{"compound": "Ba2Ag4In3Ga", "space_group": "P-4m2", "system": "+1% uniaxial strain along [110]", "method": "DFT-r2SCAN", "mean transverse strain [%]": -0.411}
{"compound": "Al4 Ni1 Rh3", "space_group": "P4/mmm", "method": "DFT-PBEsol", "bulk modulus [GPa]": 202}